Calculated properties

GFN1-xTB (tight binding) gives SnSi3 (P-4m2) (+1.5% biaxial strain in the (001) plane) a lowest q = 0 optical phonon frequency ν_opt (minus sign if imaginary) of 75.50 cm-1.

PET-OMAD-S (machine-learned potential) predicts that Pd3Cd3Bi2 (Pm) has a lowest q = 0 optical phonon frequency ν_opt (minus sign if imaginary) of 36.33 cm-1.

rigid-ion Morse (force field) gives rutile-type zirconia (P42/mnm) (+3.6% biaxial strain in (001), no Poisson relaxation) a lowest q = 0 optical phonon frequency ν_opt (minus sign if imaginary) of 197.8 cm-1.

PBE predicts that gamma′-NbCo3 (ε_biax = -2% in the (001) plane) has a lowest q = 0 optical phonon frequency ν_opt (minus sign if imaginary) of 177.3 cm-1.

MACE-MPA-0 (machine-learned potential) predicts that Mg3Al2SnO8 (Cm) has a lowest q = 0 optical phonon frequency ν_opt (minus sign if imaginary) of 124.1 cm-1.

PET-OMat-S (machine-learned potential) predicts that HgMnTe2 (R3m) (remark: not the ground state) has a lowest q = 0 optical phonon frequency ν_opt (minus sign if imaginary) of 27.41 cm-1.

PET-OMat-S (machine-learned potential) gives Pt3NiSi4 (P21/m) a lowest q = 0 optical phonon frequency ν_opt (minus sign if imaginary) of 16.20 cm-1.

PET-OMat-S (machine-learned potential) predicts that RuCoSi2 (P4/mmm) has a lowest q = 0 optical phonon frequency ν_opt (minus sign if imaginary) of 120.2 cm-1.

PET-OMat-S (machine-learned potential) predicts that InB3N4 (P-43m) has a lowest q = 0 optical phonon frequency ν_opt (minus sign if imaginary) of 246.3 cm-1.

PBEsol gives In2GaAs3 (Imm2) (in the unit cell of In2GaP3) a lowest q = 0 optical phonon frequency ν_opt (minus sign if imaginary) of 36.53 cm-1.

PBE gives ordered PbZr0.5Hf0.5O3 (P4/mmm) a lowest q = 0 optical phonon frequency ν_opt (minus sign if imaginary) of -114.5 cm-1.

PET-OMAD-S (machine-learned potential) predicts that Na2Zn2SiSe (P4mm) has a lowest q = 0 optical phonon frequency ν_opt (minus sign if imaginary) of 34.73 cm-1.

PET-OMAD-S (machine-learned potential) predicts that zinc silicon nitride (P3m1) (+3.6% biaxial strain in (0001), no Poisson relaxation) has a lowest q = 0 optical phonon frequency ν_opt (minus sign if imaginary) of 166.6 cm-1.

MACE-MPA-0 (machine-learned potential) gives ordered CuS0.5Te0.25Se0.25 (P-6m2) a lowest q = 0 optical phonon frequency ν_opt (minus sign if imaginary) of -30.20 cm-1.

CHGNet 0.3.0 (machine-learned potential) gives α-germanium telluride (R3m) (+1.6% biaxial strain in (11-20), no Poisson relaxation) a lowest q = 0 optical phonon frequency ν_opt (minus sign if imaginary) of 22.70 cm-1.

PBE predicts that Li2CdSiS4 (I-4) has a lowest q = 0 optical phonon frequency ν_opt (minus sign if imaginary) of 87.52 cm-1 and a mean electronic dielectric constant ε∞ of 4.625.